DFT results

MnFe4Sb12 [Im-3] / r2SCAN meta-GGA / formation energy: 0.10 eV atom⁻¹
rhombohedral RbDyTe2 [R-3m] / r2SCAN+rVV10 / atomic volume: 36.6 Å3/atom
hexagonal Pb2Sc5Zr2N6 [P63/mmc] / r2SCAN+rVV10 / density ρ: 7.02 g cm⁻³ / energy relative to competing phases: 63 meV atom⁻¹ / cohesion energy: 6.33 eV atom⁻¹ / density of states at the Fermi level: 0.24 per eV per atom
orthorhombic Ba3Pd2Te [Cmmm] / r2SCAN+rVV10 / shear modulus μ: 14 GPa / E: 35 GPa
HfIn [Cmcm] / DFT (PBEsol) / formation energy: -0.16 eV atom⁻¹
monoclinic CsY10Ni8Bi8Te4 [Pm] / r2SCAN+rVV10 / density ρ: 7.25 g cm⁻³ / energy relative to competing phases: 23 meV atom⁻¹ / cohesion energy: 4.62 eV atom⁻¹ / density of states at the Fermi level: 0.10 per eV per atom
NaCrTiO4 [Pmmn] / r2SCAN meta-GGA / formation energy: -2.73 eV atom⁻¹
(100) orthorhombic NaMgCuSi surface [Pmn21] / r2SCAN meta-GGA / E_vac − E_F: 2.92 eV
(110) orthorhombic silica surface [Cmc21] / r2SCAN+rVV10 / ionisation energy: 7.50 eV [observed: SiO2 (amorphous): ionisation energy 9.4 eV]
RbCuPdSe5 [P21/m] / r2SCAN meta-GGA / net magnetization: 0.00 Bohr magnetons per atom
ferroelectric perovskite cadmium titanate [Pna21], H at an interstitial site / r2SCAN, against HSE06's band edges / formation energy of interstitial H⁺ with the Fermi level at the valence band maximum (H2 gas reference): -1.72 eV
tetragonal Cs4Ca3I10 [I4/mmm] / r2SCAN+rVV10 / atomic volume: 47.2 Å3/atom
monoclinic arsenic selenide [C2/m], H at an interstitial site / the study of a defect (r2SCAN+rVV10, against HSE06's band edges) / defect formation enthalpy at mid-gap E_F under the growth conditions most favourable to the defect: 1.28 eV
hexagonal NdMn6Ge6 [P6/mmm] / r2SCAN meta-GGA / incompressibility: 120 GPa
orthorhombic CsPt6Te2 [Fmmm] / r2SCAN+rVV10 / net magnetization: 0.00 Bohr magnetons per atom
monoclinic CdZnP4 [P21/c] / r2SCAN meta-GGA / net magnetization: 0.00 Bohr magnetons per atom
cubic DyHf15C16 [Im-3m] / r2SCAN meta-GGA (remark: 4f moments left out) / net magnetization: 0.00 Bohr magnetons per atom
Ba2In2Se5 [Pna21], (100) surface, another cut / r2SCAN+rVV10 / surface formation energy: 0.53 J/m2
orthorhombic Pb2UO5 [Pbca] / HSE06+D3 / formation energy: -2.15 eV atom⁻¹
orthorhombic RbAgCuTaS4 [Ama2] / r2SCAN meta-GGA / incompressibility: 19 GPa
hexagonal dinickel phosphide [P-62m] / r2SCAN+rVV10 / formation energy: -0.51 eV atom⁻¹ [observed: formation enthalpy -44.17 kcal/mol, or -0.6385 eV/atom (298 K)]
Ta2B [I4/m] / r2SCAN meta-GGA / incompressibility: 258 GPa
tetragonal CrMn5RhIr5Pd [I4mm] / r2SCAN meta-GGA / density ρ: 13.96 g cm⁻³ / energy relative to competing phases: 30 meV atom⁻¹ / cohesion energy: 5.38 eV atom⁻¹ / density of states at the Fermi level: 0.60 per eV per atom
Sr8B7O2N11S4 [C2] / r2SCAN+rVV10 / density ρ: 3.42 g cm⁻³ / energy relative to competing phases: 76 meV atom⁻¹ / cohesion energy: 5.76 eV atom⁻¹
(110) tetragonal CaPbS2 surface [P4/mmm] / r2SCAN+rVV10 / surface formation energy: 0.47 J/m2
triclinic Ba2WRe2O12 [P-1] / r2SCAN meta-GGA / shear modulus μ: 11 GPa / E: 28 GPa
Sc2BrF5 [P4/mmm] / r2SCAN meta-GGA / formation energy: -3.85 eV atom⁻¹
monoclinic K3YSc2Se2S4 [C2/m] / HSE06 hybrid DFT / net magnetization: 0.00 Bohr magnetons per atom
trigonal Ti2HgO [P-3m1] / r2SCAN meta-GGA (remark: the magnetic order is undecided) / net magnetization: 0.03 Bohr magnetons per atom
rhombohedral VW6O12 [R-3] / r2SCAN meta-GGA / density ρ: 9.97 g cm⁻³ / energy relative to competing phases: 56 meV atom⁻¹ / cohesion energy: 6.59 eV atom⁻¹
monoclinic Ca2MgTe3 [C2/m] / DD-RSH-CAM with spin-orbit coupling / calculated bandgap difference (lowest direct − fundamental, DD-RSH-CAM): 0.52 eV
Zn3MoO6 [P-421m] / HSE06 hybrid DFT / calculated direct gap E_g^dir: 3.27 eV / calculated E_gap with SO coupling: 3.19 eV